Simulation summary

crystal & space group & theory & Fermi-level density of states [per eV per atom] \\
\hline
cubic BiSb$_{4}$S$_{8}$ & F$\bar{4}$3m & r²SCAN+rVV10 & 0.72 \\
tetragonal VAgAu$_{2}$ & P4/mmm & r2SCAN & 0.41 \\
hexagonal ScOsGe & P$\bar{6}$2m & r2SCAN & 0.25 \\
orthorhombic Cr$_{2}$AsP & Pmmn & r2SCAN & 0.37 \\